DFT results

[r2SCAN meta-GGA] Ta2Si in I4/mcm, #140, free-standing [110] NW (diameter 0.65 nm), 18 atoms/cell, cell formula Ta12Si6 (remark: not checked against measurements; magnetic here, unlike the bulk, perhaps spuriously): per-atom excess energy E_exc vs. bulk (0 K) = 1.813 eV atom⁻¹, excess energy per unit nominal surface area at 0 K = 2.94 J/m²
[PBEsol on rescaled r2SCAN geometries] Mo3Si in Pm-3n, #223, free-standing [110] NW (diameter 0.64 nm), 15 atoms/cell, cell formula Mo11Si4 (remark: not checked against measurements): energy ΔE above the bulk crystal at T = 0 K with diamond-phase Si as the reservoir for atoms in excess of stoichiometry = 1.789 eV atom⁻¹, excess energy per unit nominal surface area at 0 K with diamond-structure silicon as the reference for surplus atoms = 3.15 J/m²